1. TlPb2InSe4 (space group Cmmm), (021) surface: DFT-r2SCAN surface energy 0.2 J/m²
2. CaIn2S4 (space group Fd-3m, cubic), (2 1 0) surface: DFT-r2SCAN surface energy 0.5 J/m²
3. Cs6ZnTl6Ge6 (space group R-3, rhombohedral), (01-12) surface: DFT-PBEsol surface energy 0.2 J/m²
4. FeAuO2 (space group P42/mcm, tetragonal): r2SCAN+U magnetic moment 0.0 μB per atom
5. PdTe4 (space group Pmna, orthorhombic): r2SCAN+rVV10 bulk modulus 41 GPa
6. Sr3Sc2Si3O12 (space group Ia-3d, cubic): r2SCAN0 calculated least direct gap 6.62 eV, calculated band gap with spin-orbit coupling 6.62 eV, density 4.29 g/cm³, energy above competing phases 3 meV/atom
7. γ-Nb4N3 (space group I4/mmm): linear response in r2SCAN electron-phonon coupling λ 0.88
8. ScGaTi2Sn2Nb2O16 (space group P2, monoclinic), (1 0 0) surface: DFT-r2SCAN surface energy 1.8 J/m²